Calculated properties

r²SCAN predicts that the (100) surface of Zr4GeN2 (space group Cmcm) (ending in Zr4GeN2 over Zr4GeN2) has an E_surf of 2.08 J m-2.
r²SCAN gives the (001) surface of Bi2WO6 (space group C2/m) (ending in Bi over O) an E_surf of 0.59 J m-2.
r²SCAN gives a (101) slab of Ag3Sn (space group I4/mmm) (terminated by a half layer of Sn, with Ag beneath) an E_surf of 0.81 J m-2.
r²SCAN predicts that the (01-12) surface of MgCN2 (space group R-3m) (ending in N over MgC) has an E_surf of 0.55 J m-2.
r²SCAN predicts that the (11-20) surface of La11Mn3C18 (space group R-3) (ending in half a plane of La over 3 C) has an E_surf of 1.17 J m-2.
r²SCAN gives a (100) slab of BiCaO5P (space group P-1) (BiO2-terminated, with O beneath) an E_surf of 0.57 J m-2.
r²SCAN predicts that a (10-2) slab of tin(IV) selenite (space group P2_1/c) (O-terminated, with O and O beneath) has an E_surf of 0.63 J m-2.
r²SCAN gives a (001) slab of pre-perovskite lead titanate (terminated by a half layer of PbTiO3, with PbTiO3 beneath) an E_surf of 0.74 J m-2.
r²SCAN predicts that a (01-12) slab of boron suboxide (space group R-3m) (B-terminated, with 2 B beneath) has an E_surf of 2.85 J m-2.
r²SCAN gives a (101) slab of tetragonal RhTi (RhTi-terminated, with RhTi beneath) an E_surf of 1.76 J m-2.
r²SCAN predicts that a (331) slab of cubic zirconia (space group Fm-3m) (O-terminated, with Zr beneath) has an E_surf of 1.23 J m-2. As measured, ZrO2 (monoclinic, P21/c) has a mean surface energy of 1.9 J/m² (surface enthalpy, derived from calorimetric data).
r²SCAN predicts that a (110) slab of MnSe8V4 (space group F-43m) (terminated by Se (out of VSe), with a half layer of Se, V (out of VSe) and MnV2Se4 beneath) has an E_surf of 0.49 J m-2.